When the (001) surface plane of tetragonal Al2Ir3Ta (space group P4/mmm) is calculated with RPBE, the DFT-RPBE adsorption energy Ead of molecularly adsorbed H2O is -0.47 eV.

We ran RPBE on the (10-10) surface plane of CGeTi2 MAX phase (space group P6_3/mmc) and found that its DFT-RPBE adsorption energy Ead of molecularly adsorbed H2O is -0.47 eV.

We ran RPBE on the (11-20) surface plane of trigonal Hg2Mg7 (space group P-3m1) and found that its DFT-RPBE adsorption energy Ead of molecularly adsorbed H2O is -0.37 eV.

When the (11-2) surface plane of monoclinic Mo2O12Y5 (space group C2/m) is calculated with RPBE, the DFT-RPBE adsorption energy Ead of molecularly adsorbed H2O is -0.77 eV.

When the (11-21) surface plane of hexagonal CoSnZr (space group P-62m) is calculated with RPBE, the DFT-RPBE adsorption energy Ead of molecularly adsorbed H2O is -0.55 eV.

We ran RPBE on the (131) surface of LaCoGe2 (space group Cmcm) and found that its DFT-RPBE adsorption energy Ead of molecularly adsorbed H2O is -0.51 eV.

When the (121) surface plane of orthorhombic CuNb2Si2 (space group Immm) is calculated with RPBE, the DFT-RPBE adsorption energy Ead of molecularly adsorbed H2O is -0.61 eV.

We ran RPBE on the (100) surface plane of tetragonal Al12La (space group I4/mmm) and found that its DFT-RPBE adsorption energy Ead of molecularly adsorbed H2O is -0.13 eV.

When the (210) surface plane of orthorhombic PtSiTi (space group Pnma) is calculated with RPBE, the DFT-RPBE adsorption energy Ead of molecularly adsorbed H2O is -0.69 eV.

When the (110) surface plane of tetragonal Pt2YZn9 (space group I4_1/amd) is calculated with RPBE, the DFT-RPBE adsorption energy Ead of molecularly adsorbed H2O is -0.68 eV.

When the (131) surface plane of orthorhombic Ga3Ti2Zn (space group Cmmm) is calculated with RPBE, the DFT-RPBE adsorption energy Ead of molecularly adsorbed H2O is -0.41 eV.

We ran RPBE on the (0001) surface plane of trigonal LiRhTe2 (space group P-3m1) and found that its DFT-RPBE adsorption energy Ead of molecularly adsorbed H2O is -0.55 eV.

When the (001) surface plane of tetragonal HfSbZr (space group I4/mmm) is calculated with RPBE, the DFT-RPBE adsorption energy Ead of molecularly adsorbed H2O is -0.41 eV.

When the (10-1) surface plane of monoclinic Mo2S2Sb (space group P2_1/m) is calculated with RPBE, the DFT-RPBE adsorption energy Ead of molecularly adsorbed H2O is -0.27 eV.

When the (001) surface plane of orthorhombic B4C4Nb7 (space group Immm) is calculated with RPBE, the DFT-RPBE adsorption energy Ead of molecularly adsorbed H2O is -0.26 eV.

When the (20-1) surface plane of monoclinic N2Zr5 (space group C2/c) is calculated with RPBE, the DFT-RPBE adsorption energy Ead of molecularly adsorbed H2O is -0.71 eV.